Computed values

[rev-vdW-DF2] an antiparallel bilayer of MoSe2 on WSe2 midway between AbA BaB and AbA CbC stacking, sites lettered from the bottom, anions in capitals, strained to a common lattice, doped by two symmetric gates, carriers at 300 K, atoms held fixed (remark: not checked against measurements): electronic free energy relative to AbA BaB stacking with 3×10¹³ electrons per cm² = 26.47 meV per unit cell